DFT results

Within LAK on r²SCAN geometries, MgZnO2, Pmc2₁ phase, with 6.25% of Zn replaced by In (1.3 × 10^21 cm^-3) (ordered alloy, neutral dopants in a periodic supercell, undoped r2SCAN lattice parameters, without SOC) (remark: the same calculation in HSE06 missed its lab check) is found to have a height of the Fermi level above the valence band top of 3.662 eV, an increase in the optical absorption threshold energy of 0.820 eV, a m*_opt (electrons) of 0.519 m0 and a Drude plasma frequency of 1.88 eV.

BAs (F-43m) with S on 3.12% of the As sites (1.1×10²¹ cm⁻³) (periodic array of neutral dopants, at the undoped r2SCAN lattice, no spin-orbit coupling) was studied in HSE06 on r²SCAN geometries (remark: this method missed its lab check), where its height of the Fermi level above the valence band top equals 2.079 eV, its m*_opt (electrons) equals 0.386 m0 and its Drude plasma frequency equals 2.02 eV.